Compound	Space group	System	Theory	Remark	Result
silicon carbide (SiC)	P6₃mc	Ge substituting for Si at the C-core basal-plane 90° Shockley partial, 4H polytype, Burgers vector 1/3⟨1-100⟩, line along ⟨11-20⟩, glide plane (0001), core structure: glide set, with the single-period reconstruction, one defect per 12.3 Å of line	HSE06 on r²SCAN geometries	the same calculation in r2SCAN missed its lab check in Si	binding energy to the dislocation (positive if they attract, charge 0) 0.26 eV
zinc-blende ZnSe	F-43m	Ti on Zn's site, in its lowest form at each charge	r2SCAN meta-GGA	not checked against measurements	relaxation volume (charge 0) 8.5 Å³; slope of the formation energy with tensile biaxial strain in the (001) plane (charge 0) -28 meV/%; slope of the formation energy with tensile strain under uniaxial stress along [110] (charge 0) -14 meV/%
the reaction SiI2OC(CH3)(CHC(CH3)(O))* → SiIOC(CH3)(CHC(CH3)(O))* + I* on Ni/Si-terminated NiSi(010) (axes b < a < c)	-	-	rev-vdW-DF2	this method missed its lab check; the barrier may be too low, as DFT didn't follow the whole path	activation barrier from the adsorbed reactant 0.21 eV
reaction PH2* → PH* + H* on β-Mo2N(001)	-	-	non-spin-polarized r²SCAN+rVV10//rev-vdW-DF2	the same calculation in rev-vdW-DF2 missed its lab check; these minima needn't be the lowest	forward barrier from the local minimum just before the transition state 0.025 eV; reverse barrier from the local minimum just after the transition state 1.179 eV